DFT results

Calculations on lone platinum atom on a free-standing one-layer 1T-HfSe2 membrane with two Se vacancies, one in each face and as near each other as possible with HSE06+rVV10 on r²SCAN+rVV10 geometries (remark: the same calculation in r2SCAN+rVV10 missed its lab check; may not be converged; the empty opening is metastable) yield an energy relative to the free atom (at the transition state for passing through) of -6.42 eV and an energy relative to an adatom on the pristine sheet (at the transition state for passing through) of -2.09 eV. Calculations on the reaction H2* → 2 H* on Si-terminated C54-TiSi2(111) with rev-vdW-DF2 (remark: DFT didn't follow the whole path) yield a H-H distance in the transition state (breaking bond) of 1.15 Å, a magnitude of the transition state's imaginary frequency (rigid slab) of 923 cm-1, a net Bader charge on the adsorbate in the transition state of -0.51 e and a zero-point correction to the forward barrier of 0.00 eV. Calculations on one Cd atom on free-standing monolayer h-BN with a 21.8° tilt boundary of pentagons and heptagons, with B-B bonds (where it lands from above) with r²SCAN+rVV10 (remark: this method missed its lab check) yield a height above the sheet's mid-plane of 3.02 Å. With DFT (LDA), we obtain for layer-ordered wurtzite AlN with In on 8.33% of cation sites, filling one basal plane after the next adjacent one (no external stress, supercell composition Al44In4N48) a longitudinal sound speed along c at open circuit of 10.16 km/s. Calculations on the gas-phase ion-pair formation e⁻ + dmp → (CH3)2NCH2CH2CH⁺ (rearranged) + H⁻ + e⁻ (parent molecule: 3-dimethylaminopropyl radical) with r²SCAN-D4//ωB97X-D3(BJ) (remark: not checked against measurements) yield a thermochemical threshold energy at 0 K of 8.30 eV. Calculations on the reaction CF3C2H4SH → C3H4F3S* + H* (by S-H scission, opening one of the surface's Si-N bonds) on amorphous Si3N4 with 4.3 NH2 and 4.3 NH per nm² (1.16 nm² cell) with optB88-vdW//r²SCAN+rVV10 (remark: not checked against measurements; its edge-sharing tetrahedra may be unusually reactive; one patch of a glass that a learned potential made; the slab has a lower form) yield a reaction energy (from the separated reactants to the adsorbed products) of -0.64 eV. With ωB97M-V//r²SCAN+rVV10, we obtain for Si2H6/AlN(10-10), clean surface (coverage 1.08 per nm², reacted: split into Si2H4 (on N) and 2 × H (on Al), 2 Si-H bonds opened) (remark: not checked against measurements; other products may be lower) a reactive adsorption energy from the gas (negative if exothermic) of -4.50 eV. With r²SCAN+rVV10, we obtain for Zr(NMe2)4 adsorbed on bare TiN(100) (coverage 0.86 × 10¹⁴ cm⁻², molecular state) a deformation energy of the surface of 0.61 eV, a deformation energy of the adsorbate of 1.69 eV, an interaction energy of the deformed adsorbate and surface of -5.44 eV and a nonlocal dispersion term of the adsorption energy of -1.27 eV. With PBEsol on r²SCAN geometries, we obtain for vacancy-mediated migration of W in Ta2C (#164) (replacing tantalum, with a tantalum-site vacancy as its partner) (remark: the same calculation in r2SCAN missed its lab check) an activation energy of diffusion at a fixed vacancy concentration of 3.79 eV. With r²SCAN+rVV10//rev-vdW-DF2, we obtain for HCl on the (111) surface of rhodium precovered with 7.0 chlorine atoms per nm² (lateral cell area: 1.01 nm²) (remark: the same calculation in rev-vdW-DF2 missed its lab check on clean surfaces; the slab's lower magnetic state isn't used) an adsorption energy (negative if bound) of -0.25 eV. Calculations on LaScO3 crystallized in a perovskite lattice (P21/m phase, (001) film, biaxial strain of -1%) with DFT (LDA) (remark: not checked against measurements) yield a strain energy relative to the stress-free cell of 11.4 meV per formula unit and a mean in-plane stress (positive if tensile) of -3.1 GPa. Calculations on the reaction Si-Si + HF → Si-F + H-Si of one molecule with one Si-Si bond in amorphous silicon nitride with excess silicon and 13 at.% incorporated H (SiN:H, simulated as Si52N56H16) (at one 2.6 Å bond picked for a low transition state, with the attacked Si bonded to 2 N and 2 Si, and the leaving Si to 1 N and 3 Si at angles of 109°, 112° and 126° to the bond, in the product) with r²SCAN+rVV10 (remark: the glass is a bond-switching model) yield a Bader charge of the attacked Si of 2.34 e, a Bader charge of the leaving Si of 1.70 e, a Bader charge of the molecule's F of -0.87 e and a Bader charge of the transferred H of -0.66 e. Calculations on the homogeneous gas-phase protolytic reaction between Al(CH3)3 and HCOOH producing Al(HCOO)(CH3)2 and CH4 with ωB97X-D3(BJ) yield a reaction entropy at 298 K and 1 bar of -45.5 J/(mol K) and a zero-point contribution to the reaction enthalpy of 2.8 kJ/mol. With scalar-relativistic MP2, we obtain for an isolated neutral Mg–Zn atom pair (CM-frame energies, classical scattering off the repulsive wall of the lowest electronic state found) (remark: not checked against measurements) a momentum-transfer cross section (at 100 eV) of 2.90 Å², a momentum-transfer cross section (at 300 eV) of 1.71 Å², a momentum-transfer cross section (at 1000 eV) of 0.823 Å² and a momentum-transfer cross section (at 3000 eV) of 0.377 Å². Calculations on N_S defect in a free-standing 1T-ZrS2 monolayer with DFT-HSE06 (remark: such values missed their lab check) yield a transition level above valence band (+1/-1) of 0.38 eV, a transition level below conduction band (+1/-1) of 1.68 eV and a transition level relative to the vacuum level (+1/-1) of -6.73 eV. Calculations on the second transition state in the aqueous cleavage of the Si-C bond of Si(OH)3-CH2SiH3 (a cluster model of SiC or SiCO) by F⁻ (6 further explicit waters, etchant at 1 mol/L, associative path; at this point: Si-C breaks and H transfer) with B3LYP-D4/C-PCM yield a Si-C distance (bond to the leaving group) of 2.772 Å and a magnitude of the imaginary frequency of 374 cm-1.